DFT results

r²SCAN+rVV10 run on Bi2S [P-3m1, #164] finished: G = 19 GPa, elastic modulus (E) = 50 GPa
r²SCAN run on Ni7Ti9O24 [R3, #146] (remark: the magnetic order is undecided) finished: maximum on-site magnetic moment = 1.62 μB, saturation magnetisation μ_0M_s = 0.12 T, energy by which FM order is favored over the best competing order = -2 meV per magnetic atom
r²SCAN+rVV10 run on NaBa2La2Zn12 [I4/mmm, #139] finished: net magnetic moment μ = 0.00 Bohr magnetons per atom
r²SCAN run on Mo2OsIr2N [P3m1, #156] finished: G = 193 GPa, elastic modulus (E) = 492 GPa